{"compound": "GeNi2", "space_group": "#194", "system": "gold atom occupying a nickel lattice site (14-fold site), 1 in 24", "method": "DFT-r2SCAN", "lattice constant a [Å]": 4.002, "lattice constant c [Å]": 5.084, "mean distance from the doped site to its 14 nearest neighbours [Å]": 2.681, "change in volume per atom [%]": 2.167}
{"compound": "anti-CdI2-type OTi2", "space_group": "#164", "system": "nitrogen atom occupying an oxygen lattice site, 5.56% N", "method": "DFT-r2SCAN", "lattice constant a [Å]": 2.956, "lattice constant c [Å]": 4.804, "mean distance from the doped site to its 6 nearest neighbours [Å]": 2.097, "change in volume per atom [%]": 0.079}
{"compound": "AuKSe", "space_group": "#63", "system": "(010) slab, 12.2 Å film", "method": "DFT-HSE06", "computed band gap [eV]": 2.8}
{"compound": "Hf2InN", "space_group": "#160", "method": "PET-OMat-S (machine-learned potential)", "elastic constant C44 [GPa]": 78.05, "Poisson's ratio (Hill average)": 0.257, "longitudinal speed of sound in a polycrystal [km/s]": 4.573, "transverse speed of sound in a polycrystal [km/s]": 2.617, "elastic Debye temperature [K]": 336.8}
{"compound": "Hf3Se", "space_group": "#82", "method": "DFT-HSE06", "remark": "doubtful: it includes the strain energy of another functional's geometry", "formation energy [eV/atom]": -0.6}
{"compound": "Mo3Se4", "space_group": "#148", "system": "silver atom occupying a molybdenum lattice site, 1 in 12", "method": "DFT-PBEsol", "computed gap between filled and empty levels [eV]": 0.000}
{"compound": "ZrAuGa", "system": "(110) film, about 13 Å thick, with Al for the outermost Ga", "method": "DFT (LDA)", "work function [eV]": 3.7}
{"compound": "AgAu2In2", "space_group": "#59", "system": "neutral indium self-interstitial, 30-atom cell, from the pure elements", "method": "PET-OMat-S (machine-learned potential)", "formation energy [eV]": 0.6}
{"compound": "In3RuY2", "space_group": "#194", "system": "neutral antisite indium on the ruthenium sublattice, 36-atom cell, from the pure elements", "method": "DFT-r2SCAN", "formation energy [eV]": 0.2}
{"compound": "Co3Rh2", "space_group": "#139", "method": "DFT-PBEsol", "remark": "without LO-TO splitting", "highest zone-center phonon frequency [cm-1]": 266}
{"compound": "GeInTe3", "space_group": "#162", "system": "free-standing 2D crystal, 4 layers", "method": "r2SCAN+D3(BJ)", "ionization energy [eV]": 5.4}
{"compound": "Al2CaGa2", "space_group": "#129", "method": "MGGAC", "density of states within about 0.2 eV of the Fermi level [states/eV per atom]": 0.183}